Computed values

Compound, Functional, Remark, Result
lone Sb ad-atom on Mo(100), transition-state theory on r2SCAN+rVV10 with PBEsol's prefactor, "this method missed its lab check on barriers; probably depends on the cell's size; the slab's magnetism may be an artefact; the prefactor is assumed, and may be tenfold off", exchange frequency per pathway with a surface atom at 25 °C 3.7e-18 s⁻¹; exchange frequency per pathway with a surface atom at 100 °C 3.9e-12 s⁻¹; exchange frequency per pathway with a surface atom at 250 °C 3e-05 s⁻¹; exchange frequency per pathway with a surface atom at 400 °C 0.19 s⁻¹
a single W adatom on Cu(110) under 1.5% of biaxial tension, transition-state theory on r2SCAN+rVV10, "not checked against measurements; the adatom is metastable, as it's lower once it enters or rearranges the surface; functionals disagree on its spin; the prefactor is assumed, and may be tenfold off; only a scale, as the barrier is under 3 kT", exchange frequency per pathway with a surface atom at 250 °C 1.8e+11 s⁻¹; exchange frequency per pathway with a surface atom at 400 °C 3.3e+11 s⁻¹
lone Nb ad-atom on Fe(100), transition-state theory on r2SCAN+rVV10 with RPBE's prefactor, "this method missed its lab check on barriers; functionals disagree on its spin; the prefactor is assumed, and may be tenfold off", exchange frequency per pathway with a surface atom at 25 °C 0.00023 s⁻¹; exchange frequency per pathway with a surface atom at 100 °C 0.35 s⁻¹; exchange frequency per pathway with a surface atom at 250 °C 1500 s⁻¹; exchange frequency per pathway with a surface atom at 400 °C 160000 s⁻¹
Co monomer on Ta(110) with a quarter of the first-layer atoms replaced by Cu, transition-state theory on PBEsol with r2SCAN+rVV10's prefactor, "not checked against measurements; may be too low, as the atom has already sunk at this saddle; the adatom is metastable, as it's lower once it enters or rearranges the surface; functionals disagree on its spin; the added element's arrangement is assumed; the prefactor is assumed, and may be tenfold off", exchange frequency per pathway with a surface atom at 25 °C 1.4e+06 s⁻¹; exchange frequency per pathway with a surface atom at 100 °C 3e+07 s⁻¹; exchange frequency per pathway with a surface atom at 250 °C 9.4e+08 s⁻¹; exchange frequency per pathway with a surface atom at 400 °C 6.4e+09 s⁻¹